Task: estimate the r2SCAN+rVV10 result for YMgSb2 (P4/nmm).
Answer: V/N 26 Å3/atom

Q: What does r2SCAN+SOC give for BaLa2Cr2O7 (I4/mmm)?
A: The MAE per unit volume is -0.038 MJ/m³ and the magnetic anisotropy energy (MAE) is -0.019 meV per magnetic atom.

Q: What does HSE06+SOC give for hole-type charge carriers in Bi3AsS3 (P21/m)?
A: The Seebeck coefficient at 900 K and a carrier concentration of 1e+18 cm⁻³ is 16 uV/K.

Q: What does DFT-r2SCAN give for amorphous Zr53W32Y15 (remark: a learned potential made the glass; the density missed its lab check)?
A: The mean coordination by solid-angle shells is 12.361 and the mean bond length by solid-angle shells is 3.157 Å.

Q: What does DFT-r2SCAN give for Cu10Fe2Sb4S13 (I-42m)?
A: The Curie–Weiss temperature is 78 K.

Q: What does r2SCAN+SOC give for MnFeIrAl (F-43m)?
A: The m_orb(Al) for M ∥ [110] is -0.001 Bohr magnetons.

Q: What does HSE06+SOC give for Sr5Mo2N7 (P-1)?
A: The conductivity-to-relaxation-time ratio (undoped, most conductive direction, 900 K) is 1.9e-05 ×10¹⁸ per Ω m s, the undoped electrical conductivity over relaxation time along the second principal axis at 900 K is 1.7e-05 ×10¹⁸ per Ω m s and the undoped σ/τ along the least conducting axis at 900 K is 1.3e-05 ×10¹⁸ per Ω m s.

Q: What does r2SCAN+SOC give for hole-type charge carriers in Sr2GeTe2S2 (P21/m) (remark: The undoped crystal's own electrons and holes change the coefficient by 10 μV/K or more up to 10¹⁸ per cm³ at 600 K and up to 10¹⁹ at 900 K, and the second set's often at heavier doping and lower temperature too. Those values hang on the gap, and on giving electrons and holes the same relaxation time. r2SCAN usually makes a gap too narrow. HSE06 gives these bands a gap of 0.99 eV)?
A: The Seebeck coefficient at 300 K and a carrier concentration of 1e+21 cm⁻³ is 22 uV/K.